Computed values

- diamond-cubic Ge (Fd-3m), vacancy of Ge next to interstitial F, net spin 2 μB at charge -1 and 1 μB at charge -2: r2SCAN + one-dimensional multiphonon theory with HSE06 coupling (remark: the spin is unsure; a lower electronic state was found; from an extrapolated curve; such values missed their lab check badly, and real capture can be far faster) direct nonradiative multiphonon electron capture cross section at room temperature, initial charge state -1 1.2e-15 cm²
- InGaZnO4 (indium gallium zinc oxide) (P2/m), Li_Zn-Al_Ga associate, cation-ordered cell, M = 2 μB at charge +1, M = 1 μB at charge 0: HISS + one-dimensional multiphonon theory with HSE06 coupling (remark: the pair isn't bound at some charges; the carrier changes its orbital on the way; from an extrapolated curve; such values missed their lab check badly, and real capture can be far faster) direct multiphonon-emission cross section for valence-band hole capture at room temperature, q = 0 5.4e-15 cm²